Computed values

crystal & space group & case & method & remark & result \\
\hline
BaHfSi3O9 & P-6c2 & neutral vacancy on the Si sublattice, Si-rich chemical potentials & r2SCAN meta-GGA & - & energy of formation 13.39 eV \\
InBr$_3$ & R$\bar{3}$ & Br vacancy (VBr), Δμ at the growth limit of lowest defect ΔH$_f$ & r2SCAN+rVV10 with HSE06 band edges & - & formation energy ΔE$_f$ with the Fermi level at the center of the bandgap 0.40 eV \\
(010)-oriented Ca$_2$MnVO$_6$ surface & P2$_1$/m & outermost layer Ca$_2$O$_2$, subsurface 2 O, from the bulk band edges & r2SCAN+U & - & VBM depth below vacuum 2.94 eV \\
Ba6SrZr(BO3)6 & R-3 & Li on Sr's site, in the growth that favours it most & r2SCAN with HSE06 band edges & further charges may be stable & formation energy ΔE$_f$ with the Fermi level at the center of the bandgap 0.66 eV \\